Simulation summary

In_6 cluster on α-cristobalite SiO2(101) functionalized with F at 4.9 per nm², before reaction with the surface; r2SCAN+rVV10 (remark: this method missed its lab check; the flat form isn't level); energy of the heaped or upright form less the flat-lying form -0.41 eV
InGaZnO4 in a low-density amorphous state at 5.53 g/cm³, In atom (bonded to 6 O; 3.84 Å from the defect) at an O vacancy (charge 0; the missing O was bonded to 2 Ga and 3 Zn; nearest metals Zn at 1.7 Å, Ga at 1.7 Å, Ga at 2.3 Å, Zn at 2.4 Å and Zn at 2.5 Å); LAK on r2SCAN geometries (remark: such values missed their lab check, which had only other elements; a learned potential made the glass); ¹¹⁵In C_Q -131 MHz
amorphous MoO3 slab with a surface OH density of 4.1 per nm², modeling the native oxide on molybdenum, reaction [C2H3O2]* + HfCl4 → Cl* + [C2H3O2]HfCl3* at a full inhibitor layer of acetic acid (bound by AcOH + OH* → C2H3O2* + H2O; 4.1 per nm²), 1.46 nm² of surface per supercell; rev-vdW-DF2//r2SCAN+rVV10 (remark: not checked against measurements; a lower path may exist; a structure isn't fully relaxed; from a constrained structure, not a true saddle; one patch of a glass that a learned potential made; other bonds change too; the reference layer relaxed to a lower form); transition-state energy relative to the separated reactants -0.27 eV; energy barrier with respect to the adsorbed state 0.75 eV
HCOOH* → COOH* + H* on Mo(110) precovered with 5.3 Br/nm², slab area 1.12 × 10⁻¹⁴ cm² per cell; harmonic transition-state theory on rev-vdW-DF2 (remark: this method missed its lab check on clean surfaces' barriers; the layer rearranges into a higher form than its reference, and a lower one may exist; the barrier may be too high, as the path starts above the reactants' lowest state); log10 of the rate constant of the forward reaction in s⁻¹ at 200 °C 10.4; log10 of the rate constant of the forward reaction in s⁻¹ at 300 °C 11.0; log10 of the rate constant of the forward reaction in s⁻¹ at 400 °C 11.4; log10 of the reverse rate coefficient in s⁻¹ per surface site at 300 °C, for unit coverages of the reacting species 4.3
gas-phase dissociation InMe2(SiMe3) → InMe(SiMe3) + CH3; B2GP-PLYP-D3(BJ)//ωB97X-D3(BJ) (remark: not checked against measurements); ΔE_diss(0 K) 2.58 eV
process S(O)H2(g) + e⁻ → H2S(g) + O⁺(g) + 2e⁻; CCSD(T)//ωB97X-D3(BJ) (remark: not checked against measurements); 0 K thermochemical threshold energy 16.17 eV
amorphous oxide with a metal composition of In:Ga:Zn = 4:1:1, Zn atom (bonded to 4 O; 3.83 Å from the defect) at interstitial H (charge +1; as a hydroxyl; nearest metals In at 2.7 Å, In at 2.8 Å, In at 2.9 Å, In at 3.0 Å and In at 3.1 Å); DFT-r2SCAN (remark: not checked against measurements; a learned potential made the glass; includes a lasting rearrangement of the glass; without the cell's charged background, about 0.2 eV higher per unit of positive charge; with the core hole its sign may differ); Zn 1s binding energy shift in the initial-state approximation, relative to the Zn mean in the pristine film -0.31 eV; initial-state Zn 1s core-level binding energy shift relative to the same atom in the defect-free structure -0.03 eV
ring ligand detachment from adsorbed Co(cyclo[CCHCHCHCH]) to form Co* and cyclo[CCHCHCHCH]* on the mixed Al–Co termination of CoAl(110); r2SCAN+rVV10//rev-vdW-DF2 (remark: this method puts whole depositions too far uphill; the energy of spin polarization is rev-vdW-DF2's; the program warned about an electronic state; the slab's lower magnetic state isn't used); ΔE of reaction with adsorbates at infinite separation 0.98 eV
gas-phase reaction [Ge(NH2)2]2 → 2 Ge(NH2)2; CCSD(T)//PBE0-D3(BJ) (remark: not checked against measurements); ΔH_diss(298 K) 79.2 kJ mol⁻¹
c-[CH(O)CHCHCHCH]* → CHCHCHCHCHO* on Cu(111); rev-vdW-DF2 (remark: this method missed its lab check); transition-state energy relative to the adsorbed reactant 0.77 eV
Si, point defect Ta_Si, μ_tot(q = +1) = 0 μB, μ_tot(q = 0) = 1 μB; DFT-r2SCAN (remark: such values missed their lab check); reorganization energy in charge state +1, from the optimized geometry of charge state 0 0.10 eV; reorganization energy in charge state 0, from the optimized geometry of charge state +1 0.47 eV
NH2/NH-terminated β-Si3N4(0001) (6.0 NH2 nm⁻², 6.0 NH nm⁻²), reaction N-H* + Sn(NMe2)4 → N-Sn(NMe2)3* + HNMe2 (first ligand exchange), slab model with a 1.50 nm² lateral cell; RPBE//r2SCAN+rVV10 (remark: not checked against measurements); pre-reaction adsorption energy, negative when bound 0.46 eV; ΔE_rxn from the separated reactants to the separated products 0.40 eV; overall reaction energy at the best site found, separated reactants to separated products 0.30 eV; energy of the adsorbed products relative to the separated reactants, before desorption 1.87 eV